First-principles data

rev-vdW-DF2 gives Si in place of one Mo atom 1.1 Å below the Si-terminated tetragonal MoSi2(112) surface (Si relaxes off the site) (remark: this method missed its lab check on pure metals; a host atom moved far off its site) a ΔE_sub (Si from Si(s), Mo to Mo(s)) of 3.07 eV and a segregation energy relative to the equivalent site 5.0 Å below the surface (negative if this site is favored) of -0.96 eV.